Calculated properties

Task: estimate the linear response in r2SCAN result for La2Au2Cd (space group P4/mbm).
Answer: electron-phonon coupling constant λ (r2SCAN) 0.60